compound & space group & system & theory & remark & result \\
\hline
amorphous 2:3:1 indium-gallium-zinc oxide & - & O atom (of a hydroxyl; neighbours In at 2.14 Å (which has 5 O), In at 2.37 Å (6 O), In at 2.43 Å (5 O); H at 0.986 Å; 0.99 Å from the defect) at interstitial H (charge +1; as a hydroxyl; nearest metals In at 2.5 Å, In at 2.6 Å, In at 2.8 Å, In at 2.9 Å and Ga at 3.1 Å), 1 eV broadening, energy scale calibrated to ZnO's measured peak & r2SCAN with half a core hole & such values missed their lab check; a learned potential made the glass & O K-edge XANES onset energy at σ = 0.25 Mb 533.09 eV; O K-edge absorption centroid position in the 528–548 eV window 539.50 eV; oxygen K-edge absorption peak energy (1st of 2 peaks) 534.6 eV; O K-edge absorption peak energy (2nd of 2 peaks) 538.5 eV \\
lone In adatom at a square-microfaceted A step on Co(0001) & - & - & r2SCAN+rVV10 & this method missed its lab check on barriers & migration barrier on the upper terrace, by hopping 0.047 eV; edge-diffusion activation barrier at the lower step edge (hop mechanism) 0.080 eV; E$_{a}$ for step descent by hopping (initial state at the upper step edge) 0.392 eV; step-edge (Ehrlich–Schwoebel) barrier for interlayer hopping, descent saddle minus terrace saddle 0.381 eV; push-out barrier for step descent, from the upper edge 0.502 eV; additional step-edge barrier for exchange descent, taken as descent saddle energy minus terrace saddle energy 0.491 eV \\
m-HfO$_{2}$ & - & complex of Sc substituting for Hf and an interstitial Cu atom, in its lowest form at each charge & DD-r2SCAN & not checked against measurements & V$_{rel}$ (q = +1, E$_{F}$ = VBM) 5.6 Å^3; defect relaxation volume in charge state +1 at E$_{F}$ = E$_{CBM}$ 6.8 Å^3 \\
Ti(NH$_{2}$)$_{2}$F$_{2}$ + NH$_{3}$ → Ti(NH$_{2}$)$_{3}$F + HF (gas-phase protonolysis) & - & - & CCSD(T)//ωB97X-D3(BJ) & the same calculation in ωB97M-V missed its lab check on transition metals' reaction enthalpies & enthalpy of reaction at 298 K 94.4 kJ/mol \\
tin substituting for molybdenum next to one hydrogen adatom in free-standing monolayer 2H-MoS$_{2}$ & - & - & HSE06 hybrid DFT & the spin is unsure; such sites, shapes and spins missed their lab check & N_↑ − N_↓ (q = +1) 2 μ_B \\
a-InGaZnO$_{4}$ (6.9 OH/nm²) & - & loss peak (mostly the umbrella of CH3 bonded to Al) in the infrared difference spectrum (after less before, reacting groups only, field normal to the surface, 20 cm-1 line width) of the step O-AlMe(OiPr)* + H2O → O-Al(OH)(OiPr)* + CH4 (earlier: AlMe2(OiPr) monomer binds at O-H and loses Me as CH4), 1.2 nm² cell & r2SCAN+rVV10 & such values missed their lab check in r2SCAN+rVV10; one small patch, and a learned potential made the glass; the product may have lower forms & harmonic frequency ω 1213 1/cm \\
H-decorated O vacancy near the Al$_{2}$O$_{3}$ interface on the In-terminated InP(001) surface & - & 0.1 Å into the amorphous Al2O3 from interface 1, the upper cation-terminated (001) face of InP against Al2O3 & r2SCAN meta-GGA & one site in one model; the passivant doesn't stay bonded at the defect; this method missed its lab check & equilibrium O-H bond length, charge state +3 0.974 Å; harmonic O-H stretch frequency at charge +3 3593 1/cm; anharmonic O–H stretch-mode frequency at charge state +3 3381 1/cm; harmonic O–deuterium stretch wavenumber, q = +3 2615 1/cm; O-D local vibrational mode (LVM) frequency with anharmonic correction, charge state +3 2504 1/cm \\
wurtzite AlN & P63mc & S on N's site next to a vacancy of N, charge +1, spin 1/2, about C1 symmetry, nucleus: Al with 4 N at 1.88 to 1.89 Å, 6.02 Å from the atom with the most spin & PBEsol on HSE06 geometries & the isotropic part lacks core polarization & ²⁷Al Fermi contact coupling A$_{iso}$ 16.1 MHz; axial part b of the aluminum-27 hyperfine interaction (A∥ = A$_{iso}$ + 2b) 1.40 MHz \\